Ti2Cr3Ge (P63/mmc, #194) (partner: sapphire(0001)) was studied in r²SCAN+rVV10, where its work of adhesion to sapphire(0001) by r2SCAN+rVV10 equals 3.38 J/m² and its wetting ratio with sapphire(0001) by r2SCAN+rVV10 equals 0.61.

Within r²SCAN+rVV10, Ta2V3Ge (P63/mmc, #194) (partner: sapphire(0001), face: (0 0 1)) is found to have a work of adhesion to sapphire(0001) by r2SCAN+rVV10 of 3.31 J/m².

HfAl (R-3m) (partner: sapphire(0001)) was studied in r²SCAN+rVV10, where its work of adhesion to sapphire(0001) by r2SCAN+rVV10 equals 1.86 J/m².